HSE06 on r2SCAN geometries run on InGaZnO4 (amorphous, low density, 5.53 g/cm³), O atom (bonded to 2 Ga at 1.79 to 1.80 Å), quenched, defect-free, sample ID 3 (remark: such values missed their lab check; a learned potential made the glass) finished: nuclear quadrupole coupling constant C_Q of ¹⁷O = -6.50 MHz
r2SCAN with semicore states run on amorphous 1:2:1 indium-gallium-zinc oxide, O atom (bonded to 2 Ga and 2 Zn at 1.82 to 2.32 Å), quenched, defect-free, sample ID 2 (remark: such values missed their lab check; a learned potential made the glass; the sign means little, as η is near 1) finished: nuclear quadrupole coupling constant C_Q of ¹⁷O = -3.50 MHz
HSE06 on r2SCAN geometries run on amorphous 1:1:2 indium-gallium-zinc oxide, O atom (bonded to 1 In and 3 Zn at 1.93 to 2.11 Å), quenched, defect-free, sample ID 6 (remark: such values missed their lab check; a learned potential made the glass) finished: nuclear quadrupole coupling constant C_Q of ¹⁷O = -2.71 MHz
r²SCAN run on amorphous 3:2:1 indium-gallium-zinc oxide, O atom (bonded to 2 In and 1 Ga; 3.96 Å from the defect) at interstitial H (charge -1; as H on metal; nearest metals In at 1.7 Å, Zn at 2.8 Å, In at 3.1 Å, Ga at 3.2 Å and Ga at 3.2 Å) (remark: such values missed their lab check; a learned potential made the glass; usually not the lowest form at this charge) finished: nuclear quadrupole coupling constant C_Q of ¹⁷O = 4.11 MHz, electric-field-gradient (EFG) asymmetry η = 0.35
LAK on r2SCAN geometries run on amorphous In-Ga-Zn oxide (In:Ga:Zn = 2:1:2), O atom (bonded to 3 In at 2.12 to 2.18 Å), defect-free, quenched sample 1 (remark: such values missed their lab check; a learned potential made the glass) finished: nuclear quadrupole coupling constant C_Q of ¹⁷O = 4.68 MHz
LAK on r2SCAN geometries run on amorphous Ga-Zn oxide (Ga:Zn = 1:2), O atom (bonded to 1 Ga and 2 Zn; 3.24 Å from the defect) at an O vacancy (charge 0; the missing O was bonded to 1 Ga and 2 Zn; nearest metals Zn at 1.4 Å, Ga at 1.5 Å, Zn at 2.2 Å, Ga at 3.2 Å and Ga at 3.5 Å) (remark: such values missed their lab check; a learned potential made the glass) finished: nuclear quadrupole coupling constant C_Q of ¹⁷O = 4.24 MHz
LAK on r2SCAN geometries run on amorphous 4:2:3 indium-gallium-zinc oxide, O atom (bonded to 3 In; 3.84 Å from the defect) at an O vacancy (charge 0; the missing O was bonded to 3 In; nearest metals In at 1.6 Å, In at 2.0 Å, In at 2.2 Å, Ga at 3.0 Å and Zn at 3.2 Å) (remark: such values missed their lab check; a learned potential made the glass) finished: nuclear quadrupole coupling constant C_Q of ¹⁷O = 5.59 MHz
HSE06 on r2SCAN geometries run on amorphous 3:1:1 indium-gallium-zinc oxide, O atom (bonded to 2 In and 1 Ga; 3.04 Å from the defect) at an O vacancy holding one H (charge -1; as H on metal; the missing O was bonded to 2 In and 2 Zn; nearest metals Zn at 2.0 Å, In at 2.3 Å, In at 2.4 Å, Ga at 2.5 Å and Zn at 2.6 Å) (remark: such values missed their lab check; a learned potential made the glass; it may ionize in a larger cell; metals trap two of the electrons, and in HSE06 such forms are almost never as stable as charge +1) finished: nuclear quadrupole coupling constant C_Q of ¹⁷O = 3.41 MHz